DFT results

formula & space group & system & theory & remark & result \\
\hline
boron nitride (BN) & F-43m & Cu atom occupying a B lattice site, charge -1, spin 1/2, about Cs symmetry, nucleus: N with 3 B at 1.49 to 1.51 Å and 1 Cu at 1.82 Å, 1.82 Å from the atom with the most spin & DFT-HSE06 & - & net p spin on the atom (in its PAW sphere) 0.044 electrons \\
clean m-ZrO2(-111) & - & surface Zr atom (bonded to 6 O, and to O of the adsorbate; 1.4 Å below the adsorbate-free surface's top heavy atom; one of 2 alike) beside reacted dicobalt hexacarbonyl tert-butylacetylene (rearranged), areal coverage of 0.75 per square nanometer & PBEsol ΔSCF on r2SCAN+rVV10 geometries & its lab check passed, but had no case like this; its calibration, in a metal, may not carry over; other products may be lower; less sure for a transition metal in a compound & core-level Zr 3d5/2 binding energy (from the vacuum level of the adsorbate-free surface, calibrated to one measured line) 186.50 eV \\